Calculated properties

With HSE06 ΔSCF on r2SCAN+rVV10 geometries, we obtain for a surface Zr atom (bonded to 6 O, and to O of the adsorbate; 1.4 Å below the adsorbate-free surface's top heavy atom; one of 2 alike) beside reacted hexafluoroacetylacetone (enol) (split into C5HF6O2 (on Zr) and H (on O)) on ZrO₂(1̄11) (monoclinic, clean surface) (adsorbed at a surface density of 0.75 × 10¹⁴ per cm²) (remark: its lab check passed, but had no case like this; other products may be lower; less sure for a transition metal in a compound) an E_B(Zr 3d5/2) − E_B(substrate Zr 3d5/2) of 0.12 eV.